Computed values

crystal  space group  functional  free-ion μ_eff of the f ion at room temperature [μB]
EuMg2N2  P-3m1  the free ion's multiplets  7.9